First-principles data

GaIO<sub>6</sub>Pb (P312, #149) by sX-LDA => calculated smallest direct gap 3.284 eV
AlBP2 (Pmn21), +0.8% uniaxial strain along [001] by M11 => calculated smallest direct gap 5.617 eV
Li10N3Br (P-6m2), +2% biaxial strain in the (0001) plane, other dimensions held by DSH => calculated smallest direct gap 3.487 eV
cadmium indium lead oxide (CdIn<sub>2</sub>PbO<sub>6</sub>) (R-3, #148) by DFT-HSE06 => calculated smallest direct gap 1.425 eV, directionally averaged hole effective mass (harmonic mean) 1.432 m_0